one-shot HSE06 on r²SCAN+rVV10 orbitals and geometries run on slab model of the tetragonal Hf0.5Zr0.5O2 (101) surface (P42/nmc, free-standing, 6 cation layers), indexed on a 3.6 × 3.6 × 5.2 Å cell, Hf and Zr in alternate planes, bare, doped with 1 Ta for Hf and 1 N for O per 45 Å² cell, dopants in the outermost cation layer (remark: the same calculation in r2SCAN+rVV10 missed its lab check; the doped film is only metastable; the doped film is only metastable with the dopants in the middle) finished: Ta segregation energy relative to the central layer of the film, negative for favorable segregation = -0.503 eV per Ta